[DFT (PBEsol)] alpha-aluminum oxide, O vacancy, uncharged (remark: a lower structure may have been missed; this charge state may not be the stable one): d(vac–Al) for the 2 Al atoms closest to the vacancy = 1.76 Å, Al–vacancy separation for the 3rd to 4th closest Al atoms = 1.99 Å
[r2SCAN meta-GGA] zinc-blende aluminium phosphide, P vacancy, net charge +3 e (remark: a lower structure may have been missed; this charge state may not be the stable one): d(vac–Al) for the 4 Al atoms closest to the vacancy = 2.95 Å